4H-zinc sulfide, point defect P$_{S}$, site 2a at 0 0 0.19
functional: r2SCAN with HSE06 band edges
unpaired electrons (charge +2): 1
unpaired electrons (charge +1): 0.00
unpaired electrons (charge 0): 1
unpaired electrons (charge -1): 0.00

tetragonal AGGS (I$\bar{4}$), point defect Ge$_{Ga}$
functional: r2SCAN with HSE06 band edges
unpaired electrons (charge +1): 0.00
unpaired electrons (charge 0): 1
unpaired electrons (charge -1): 0.00

monoclinic barium orthogermanate (P2$_1$/c), point defect V$_{Ba}$, site 4e at 0.32 0.66 0.58
functional: r2SCAN with HSE06 band edges
unpaired electrons (charge +2): 0.00
unpaired electrons (charge 0): 0.00
unpaired electrons (charge -1): 1
unpaired electrons (charge -2): 0.00

monoclinic TmMoO$_4$F (C2/m), point defect V$_{F}$
functional: r2SCAN with HSE06 band edges
remark: further charges may be stable
unpaired electrons (charge +1): 0.00
unpaired electrons (charge 0): 1

rhombohedral Sr$_3$MgPtO$_6$ (R$\bar{3}$c), point defect Li$_{Mg}$
functional: r2SCAN with HSE06 band edges
remark: further charges may be stable
unpaired electrons (charge 0): 1
unpaired electrons (charge -1): 0.00

monoclinic BaMg$_3$TiN$_4$ (Cm), point defect V$_{N}$, site 2a at 0.62 0 0.37
functional: r2SCAN with HSE06 band edges
remark: further charges may be stable
unpaired electrons (charge +3): 0.00
unpaired electrons (charge +2): 1
unpaired electrons (charge +1): 0.00
unpaired electrons (charge 0): 1

tetradymite (Bi2Te2S) (R-3m), Ce on Bi's site
functional: r2SCAN+rVV10 with HSE06 band edges
remark: further charges may be stable
unpaired electrons (charge +1): 0.00
unpaired electrons (charge 0): 1

Ca3Al2Si3O12 (Ia-3d), O vacancy
functional: r2SCAN with HSE06 band edges
unpaired electrons (charge +2): 0.00
unpaired electrons (charge +1): 1
unpaired electrons (charge 0): 0.00
unpaired electrons (charge -1): 1

orthorhombic vanadium pentoxide (Pnma), point defect Ce$_{V}$, site 4c at 0.07 0.25 0.11
functional: r2SCAN+rVV10 with HSE06 band edges
unpaired electrons (charge +1): 0.00
unpaired electrons (charge 0): 1
unpaired electrons (charge -1): 0.00

rhombohedral K$_4$Er$_3$ScO$_8$ (R$\bar{3}$m), point defect N$_{O}$, site 18h at 0.16 0.84 0.56
functional: r2SCAN with HSE06 band edges
unpaired electrons (charge +3): 0.00
unpaired electrons (charge +1): 2
unpaired electrons (charge 0): 1
unpaired electrons (charge -1): 0.00

orthorhombic bismuth metasilicate (Cmc2$_1$), point defect V$_{Si}$
functional: r2SCAN with HSE06 band edges
unpaired electrons (charge +4): 0.00
unpaired electrons (charge +3): 1
unpaired electrons (charge +2): 0.00
unpaired electrons (charge +1): 1
unpaired electrons (charge 0): 2
unpaired electrons (charge -1): 1

wolframite-type gallium tantalate (P2/c), point defect V$_{Ta}$
functional: r2SCAN with HSE06 band edges
remark: further charges may be stable
unpaired electrons (charge +3): 0.00
unpaired electrons (charge +2): 1
unpaired electrons (charge 0): 1
unpaired electrons (charge -1): 0.00
unpaired electrons (charge -4): 1
unpaired electrons (charge -5): 0.00

triclinic Ca$_2$ZrTiSi$_2$O$_{10}$ (P$\bar{1}$), point defect V$_{Si}$
functional: r2SCAN with HSE06 band edges
remark: further charges may be stable
unpaired electrons (charge +4): 2
unpaired electrons (charge +3): 1
unpaired electrons (charge +1): 1
unpaired electrons (charge 0): 2
unpaired electrons (charge -3): 1
unpaired electrons (charge -4): 0.00

C12H16CaK2N12O16 (C2/m), Ba on K's site
functional: r2SCAN+rVV10 with HSE06 band edges
remark: further charges may be stable
unpaired electrons (charge +1): 0.00
unpaired electrons (charge 0): 1

Al2(CN2)3 (R-3c), Ti on Al's site
functional: r2SCAN with HSE06 band edges
unpaired electrons (charge +1): 0.00
unpaired electrons (charge 0): 1

monoclinic Tl$_2$HfSe$_3$ (P2$_1$/m), point defect Hf$_{i}$
functional: r2SCAN+rVV10 with HSE06 band edges
remark: further charges may be stable
unpaired electrons (charge +4): 0.00
unpaired electrons (charge +3): 1
unpaired electrons (charge +2): 0.00
unpaired electrons (charge +1): 1

zinc-blende AlAs (F-43m), Mg on Al's site
functional: r2SCAN with HSE06 band edges
remark: further charges may be stable
unpaired electrons (charge 0): 1
unpaired electrons (charge -1): 0.00

yavapaiite-type BaGe(PO$_4$)$_2$, point defect C$_{O}$, site 8j at 0.02 0.25 0.32
functional: r2SCAN with HSE06 band edges
remark: further charges may be stable
unpaired electrons (charge +4): 0.00
unpaired electrons (charge +2): 0.00
unpaired electrons (charge 0): 2
unpaired electrons (charge -1): 1
unpaired electrons (charge -2): 0.00

Mg2Si2As3P (C2), O on P's site
functional: r2SCAN with HSE06 band edges
unpaired electrons (charge +1): 0.00
unpaired electrons (charge 0): 1
unpaired electrons (charge -1): 0.00

beta-calcium metasilicate (P$\bar{1}$), point defect V$_{Si}$, site 2i at 0.23 0.55 0.32
functional: r2SCAN with HSE06 band edges
remark: further charges may be stable
unpaired electrons (charge -4): 0.00

BaZn2O3 (Immm), K on Ba's site
functional: r2SCAN with HSE06 band edges
remark: further charges may be stable
unpaired electrons (charge 0): 1
unpaired electrons (charge -1): 0.00

tetragonal Li$_8$N$_2$Se (I4$_1$md), point defect Fe$_{Li}$, site 4a at 0 0 0.42
functional: r2SCAN with HSE06 band edges
unpaired electrons (charge +3): 4
unpaired electrons (charge +2): 5
unpaired electrons (charge +1): 4
unpaired electrons (charge 0): 3

AgMg2GaS4 (I-42m), Ag vacancy
functional: r2SCAN with HSE06 band edges
remark: further charges may be stable
unpaired electrons (charge 0): 1
unpaired electrons (charge -1): 0.00

orthorhombic BaYCuSe$_3$ (Cmcm), point defect Cu$_{Y}$
functional: r2SCAN+rVV10 with HSE06 band edges
unpaired electrons (charge 0): 0.00
unpaired electrons (charge -1): 1
unpaired electrons (charge -2): 0.00